Task: estimate the r2SCAN + a Boltzmann size-effect model result for Ir$_{3}$Li in Imm2 (single-crystalline, (100) top surface, in-plane current with I ⟂ [001], specularity parameter p = 0 at all surfaces) (remark: not checked against measurements; its bulk resistivity comes from a calculation that missed its lab check).
Answer: square-wire resistivity at 295 K (5 nm wide) 42.6 μΩ cm, square-wire resistivity at 295 K (10 nm wide) 32.9 μΩ cm and square-wire resistivity at 295 K (20 nm wide) 27.8 μΩ cm

Task: estimate the r2SCAN + a Boltzmann size-effect model result for Cu$_{2}$Lu in Imma (single-crystalline, (011) top surface, in-plane current with I ⟂ [100], specularity parameter p = 0 at all surfaces) (remark: not checked against measurements; its bulk resistivity comes from a calculation that missed its lab check).
Answer: square-wire resistivity at 295 K (5 nm wide) 52.5 μΩ cm, square-wire resistivity at 295 K (10 nm wide) 38.3 μΩ cm and square-wire resistivity at 295 K (20 nm wide) 30.9 μΩ cm